{"formula": "TaPt6Sb", "sg": "P4/mmm, #123", "xc": "TM", "DOS within ~0.2 eV of EF [states/eV per atom]": 0.709}